Computed values

PBEsol run on CsO in Cmce, +1.5% uniaxial strain along [010] finished: total (electronic + ionic) dielectric constant = 9.6
PBEsol+SOC run on Sr2Cu3Ge in No. 166 finished: DOS near EF (about ±0.2 eV) = 0.462 states/eV per atom
PBEsol run on TiPdAu2 in No. 59 finished: minimum optical phonon frequency ω_min at the Γ point (imaginary modes negative) = 65.52 1/cm, EPC constant λ = 0.208, electronic mean free path at T = 300 K = 8.314 nm
HSE06 run on In3Al2GaP6 in No. 12 finished: calculated electronic band gap = 0.00 eV
LDA run on In3AlN2SbP in No. 8 finished: heat of formation = -0.11 eV/atom
r2SCAN run on Y2PdTe in No. 160 finished: unit-cell parameter a = 4.187 Å, unit-cell edge length c = 21.65 Å, density ρ = 6.242 g cm⁻³, ⟨dNN⟩ = 2.934 Å
PBEsol+DMFT run on Rb2PdAuF6 in No. 225 finished: max. long-lived d moment (PM state) = 1.144 μB, maximum instantaneous local moment of a d shell = 1.568 μB, ratio of the quasiparticle effective mass to the band mass = 3.372
HSE06 run on Ca2AuO2Br in No. 166 finished: CBM effective mass = 0.53 m_e
WC run on MoN2 in No. 194, at 10 GPa finished: cell volume per atom = 9.1 Å³/atom
AM05 run on ordered Ga0.8Al0.2P0.6As0.4 in No. 44 finished: cell volume per atom = 21.2 Å³/atom
r2SCAN run on ordered SrSe0.5S2.5 in No. 1 finished: CBM effective mass = 0.53 m_e
HSE06 run on AuSnIn2 in No. 6 (remark: doubtful: it relaxed to a cell whose proportions differ from the given one's by over 8%) finished: calculated electronic band gap = 0.00 eV
r2SCAN run on ScZrIn6 in No. 123 finished: cell volume per atom = 22.5 Å³/atom
optB86b-vdW run on Lu3O4Br in P4/mmm finished: cell volume per atom = 16.2 Å³/atom
SG4 run on Pd2Sn3 in No. 164 finished: bulk modulus = 99 GPa
EAM (force field) run on Pd3Au in No. 139 finished: cell volume per atom = 15.3 Å³/atom